According to ωB97X-D3(BJ), the W(CH3)F5···In(CH3)2F product complex formed by gas-phase ligand exchange between WF6 and In(CH3)3 (total electron spin 0) has a In-F distance (bond that the reaction forms) of 2.19 Å and a In-F Mayer bond order (bond that the reaction forms) of 0.28.